{"formula": "a-InGaZnO4, initially bare, after adding HF at 7.7 nm⁻²", "case": "recoil ejection of H2O from the surface, surface-normal impulse toward the vacuum on all of H2O, linked to the slab by 1 O–Zn bond, its O located 0.65 Å below the uppermost atom, 1.16 nm² cell at 0 K", "xc": "r²SCAN", "remark": "a learned potential made the glass", "length of its O-Zn bond to the surface (before the kick) [Å]": 2.08, "mean O-H bond length within the group (before the kick) [Å]": 0.99, "total Bader charge of the group (before the kick) [e]": 0.05, "Bader charge of the kicked O (before the kick) [e]": -1.32, "mean Bader charge of the Zn bonded to it (before the kick) [e]": 1.43}